According to SevenNet-l3i5 (machine-learned potential), GaInAl2O6 (space group P-3m1) has a shear modulus (Hill average) of 86.11 GPa, a Young's modulus (Hill average) of 224.6 GPa, an elastic constant C11 of 295.0 GPa, an elastic constant C12 of 165.1 GPa, an elastic constant C13 of 120.6 GPa and an elastic constant C33 of 315.9 GPa.

According to rVV10, SrMgAl4 (space group P6/mmm) (+1% uniaxial strain along [11-20]) (remark: doubtful: the k-mesh, or the interpolation on it, may be too coarse) has a volume of 22.6 Å³/atom.

According to PBEsol, Ir₂NiAgAl₄ (space group Cmmm) has a lowest optical phonon at the zone centre (negative if imaginary) of 91.08 cm⁻¹, an electron-phonon coupling constant λ of 0.323 and an electrons' mean free path at 300 K of 10.66 nm.

According to HISS, In5GaAs2Sb4 (space group C2) (+4.5% biaxial strain in the (001) plane) has an energy relative to the unstrained cell of 38.33 meV/atom and a mean in-plane stress, positive in tension of 3.814 GPa.

According to vdW-DF2, Mo₄C₃ (space group Cmmm) (remark: doubtful: it includes the strain energy of another functional's geometry) has an energy of formation of 0.05 eV/atom.

At the PET-MAD-S 1.6 (machine-learned potential) level, ZrVSn (space group P4/nmm) shows a bulk modulus of 121 GPa.

According to PET-OMat-S (machine-learned potential), W₂GeC (space group P6₃/mmc) has an energy of formation of 0.13 eV/atom.

According to HISS, Zr2AgIn (space group P4/mmm) has a volume of 20.9 Å³/atom.

According to HSE06, Ca4PbO5 (space group I4/m) (remark: without LO-TO splitting) has a top optical phonon of 419 cm-1.

According to PBEsol+D3(BJ), Mg₂CdZnSe₄ (space group R3m) has a mean electron mass of 0.13 m_e.

According to HISS+SOC, ordered SnS₀.₂₅Te₀.₇₅ (space group R3̄m) (on the lattice of Pb4STe3) has a theoretical smallest direct gap of 0.299 eV.

At the HSE06 level, Ni3Pd (space group I4/mmm) (on the lattice of Pt3Pd) (remark: doubtful: the run may have ended in a false, metastable or unconverged electronic or spin state) shows a lowest optical phonon at the zone centre (negative if imaginary) of 107.3 cm⁻¹.

According to PBEsol, CdZn₃SSe₃ (space group Cm) has an energy of formation of -0.67 eV/atom.

According to LDA, Zr2PtS6 (space group P-3m1) (+3% uniaxial strain along [1-100], other dimensions held) has an energy relative to the unstrained cell of 8.931 meV/atom and a uniaxial stress, positive in tension of 4.744 GPa.

According to PBEsol, HfAu2Mg (space group P4/mmm) has a volume of 18.1 Å³/atom.

At the v2-sregTM level, Nb₂VAlN₂ (space group Imm2) (remark: doubtful: the average over energy may be far from the value at the Fermi level itself, and can even change the other way) shows a density of states within about 0.2 eV of the Fermi level of 0.606 states/eV per atom.

At the r2SCAN level, Ga₅AlP₄Sb₂ (space group Pmm2) (remark: without LO-TO splitting) shows a top optical phonon of 413 cm-1.

According to HSE06+D3, fluorine (space group P6₃/m) (at 1 GPa) (remark: without LO-TO splitting) has a top optical phonon of 1102 cm-1.

According to WC, NbVPt₈ (space group Cmmm) (on the lattice of NbVAu8) has a density of states within about 0.2 eV of the Fermi level of 1.320 states/eV per atom.

At the r2SCAN level, MgB2SiO6 (space group R-3) shows a volume of 8.2 Å³/atom.

According to optB86b-vdW, ε-bismuth oxide (-3% biaxial strain in the (100) plane) has a theoretical band gap of 2.12 eV. In the lab, Bi2O3 (phase not stated) shows a band gap of 2.8 eV (n-type).

According to r2SCAN, Ag2ScF5 (space group Immm) has a static permittivity of 9.1.

According to HISS, CaIr₂SiGe (space group I4mm) has a theoretical band gap of 0.00 eV.

According to HSE06, zinc gallate spinel (-1.5% uniaxial strain along [110]) has a lowest optical phonon at the zone centre (negative if imaginary) of 131.1 cm⁻¹.